Calculated properties

HSE06 run on cristobalite-like GeSe2 (space group I-42d), interstitial C finished: nearest-neighbor C-Se distance (charge state +2) = 1.79 angstrom, nearest-neighbor C-Se distance (charge state 0) = 1.74 angstrom, nearest-neighbor C-Se distance (charge state -1) = 1.80 angstrom, nearest-neighbor C-Se distance (charge state -2) = 1.81 angstrom